According to r²SCAN+rVV10, In2ZrF6 (001) (space group No. 12) (terminated by In over 2 F) has a theoretical gap at face of 2.69 eV. According to r²SCAN+rVV10, the (010) surface of Bi5Nb3O15 (space group Pnc2) (ending in O over half a plane of O and O) has a theoretical gap at face of 1.72 eV. According to r2SCAN meta-GGA, the (100) surface of GaO (space group P41212) (ending in GaO over Ga) has a theoretical gap at face of 2.88 eV. At the r2SCAN meta-GGA level, the (20-1) surface of Bi2MgO4 (space group C2/m) (ending in Bi over O) shows a theoretical gap at face of 2.57 eV. At the r²SCAN+U level, the (110) surface of wolframite-type MnMoO4 (space group P2/c) (ending in 2 O over MnMo) shows a theoretical gap at face of 1.16 eV. At the r2SCAN meta-GGA level, SrBi2O6 (10-10) (space group No. 162) (terminated by half a plane of SrO2 over Bi) shows a theoretical gap at face of 1.30 eV. According to r²SCAN+rVV10, ordered Hg0.5Cd0.5S (010) (space group No. 33) (terminated by HgCdS2 over HgCdS2) has a theoretical gap at face of 0.70 eV. At the r2SCAN meta-GGA level, K2Y4Cu4Se9 (100) (space group No. 12) (terminated by half a plane of Se over K) shows a theoretical gap at face of 0.95 eV. According to r2SCAN meta-GGA, inverse spinel Zn2SnO4 (110) (space group No. 91) (terminated by half a plane of Zn over ZnO) has a theoretical gap at face of 1.60 eV. According to r²SCAN+rVV10, AgInSeS (010) (space group No. 9) (terminated by InSeS over Ag) has a theoretical gap at face of 0.61 eV. According to r2SCAN meta-GGA, a (100)-oriented surface of urusovite CuAlO(AsO4) (terminated by Cu over O) has a theoretical gap at face of 1.53 eV. According to r2SCAN meta-GGA, the (10-2) surface of SrAlNbO5 (space group C2/c) (ending in 2 O over SrAlNbO) has a theoretical gap at face of 3.32 eV. According to r2SCAN meta-GGA, the (001) surface of Cs2PaF7 (space group C2/c) (ending in F over F and Cs) has a theoretical gap at face of 4.61 eV. At the r²SCAN+rVV10 level, BaYAgSe3 (130) (space group No. 63) (terminated by Ag over BaSe) shows a theoretical gap at face of 1.61 eV. According to r2SCAN meta-GGA, Ge(TeO3)2 (011) (space group No. 14) (terminated by O over Te and O) has a theoretical gap at face of 4.04 eV. According to r2SCAN meta-GGA, the (110) surface of Mg2SiO4 (space group Fd-3m) (ending in half a plane of MgO2 over MgSiO2) has a theoretical gap at face of 4.23 eV. According to r²SCAN+rVV10, the (10-1) surface of BaSrSiS4 (space group P21/m) (ending in Sr over S) has a theoretical gap at face of 3.34 eV. According to r2SCAN meta-GGA, B20 RuGe (100) (space group No. 198) (terminated by Ru over Ge) has a theoretical gap at face of 0.00 eV. At the r²SCAN+rVV10 level, BaAgAsS3 (001) (space group No. 12) (terminated by Ba over AsS2) shows a theoretical gap at face of 1.37 eV. At the r²SCAN+U level, KCrV2O7 (11-2) (space group No. 13) (terminated by half a plane of O over half a plane of O and O) shows a theoretical gap at face of 1.49 eV. At the r2SCAN meta-GGA level, Y4Zr3O12 (031) (space group No. 2) (terminated by ZrO2 over Y4ZrO8) shows a theoretical gap at face of 3.57 eV. At the r²SCAN+U level, the (21-34) surface of TiTa3O6 (space group R-3) (ending in TiTa3O6 over TiTa3O6) shows a theoretical gap at face of 0.00 eV. At the r²SCAN+rVV10 level, Ba5Hf4S13 (001) (space group No. 139) (terminated by S over Ba) shows a theoretical gap at face of 0.77 eV. According to r2SCAN meta-GGA, TeO2 (100) (space group No. 5) (terminated by O over Te) has a theoretical gap at face of 3.27 eV. At the r2SCAN meta-GGA level, olivine-type CaYGaO4 (010) (terminated by half a plane of Ca over O) shows a theoretical gap at face of 3.37 eV. According to r2SCAN meta-GGA, SrTiO3 (11-20) (space group No. 167) (terminated by 2 O over O) has a theoretical gap at face of 2.32 eV. According to r2SCAN meta-GGA, Na3AlP2 (010) (space group No. 72) (terminated by Na over P) has a theoretical gap at face of 1.76 eV. At the r2SCAN meta-GGA level, the (10-1) surface of Bi2Pd(SeO3)4 (space group P21/c) (ending in half a plane of Se2O4 over O, Bi, O, SeO, PdO2, SeO, O, Bi, O, Se2O4 and O) shows a theoretical gap at face of 2.01 eV. At the r2SCAN meta-GGA level, K2NaCo(CN)6 (010) (space group No. 14) (terminated by N over CN and C) shows a theoretical gap at face of 4.34 eV. According to r2SCAN meta-GGA, InGeSbO6 (110) (space group No. 102) (terminated by 2 O over O) has a theoretical gap at face of 0.90 eV. At the r2SCAN meta-GGA level, GaTaO4 (100) (space group No. 12) (terminated by O over Ga, O and O) shows a theoretical gap at face of 4.27 eV. According to r2SCAN meta-GGA, melilite-type Na2ZnV2O7 (100) (terminated by NaO over VO) has a theoretical gap at face of 3.58 eV.